Mn lattice diffusion in face-centred cubic Rh by r2SCAN (remark: this method missed its lab check) → E(substitutional Mn) − E(most stable Mn state there) 0.00 eV, energy of the Mn_Rh–V_Rh pair relative to the most stable Mn state there 1.77 eV
Mn diffusion along the symmetric tilt grain boundary of hcp Ru with boundary plane (112̄2) and tilt axis [11̄00] by RPBE (remark: the same calculation in r2SCAN missed its lab check) → E(substitutional Mn) − E(most stable Mn state there) 0.00 eV, energy of the Mn_Ru–V_Ru pair relative to the most stable Mn state there 2.11 eV, energy of interstitial or interstitialcy Mn above the most favourable Mn configuration there 2.52 eV
Mn transport along the Σ7 symmetric tilt grain boundary of fcc Cu (boundary plane (321), tilt axis [1̄11]) by RPBE (remark: the same calculation in r2SCAN missed its lab check) → E(substitutional Mn) − E(most stable Mn state there) 0.00 eV, energy of the Mn_Cu–V_Cu pair relative to the most stable Mn state there 0.23 eV, energy of interstitial or interstitialcy Mn above the most favourable Mn configuration there 0.42 eV